Computed values

Calculations on an As dangling bond (backed by one As, one Ga and one In) with added H near the interface of Al2O3 on As-terminated In0.5Ga0.5As(001) (depth 0.9 Å in the In₀.₅Ga₀.₅As, upper As-terminated (001) face against Al₂O₃, interface 1) with TASK (remark: one site in one model; one charge is only metastable; a lower structure may be missing; the defect moves or rebonds away from this site; the same calculation in HSE06 missed its lab check) yield a transition level above valence band of In0.5Ga0.5As (0/-1) of 0.91 eV.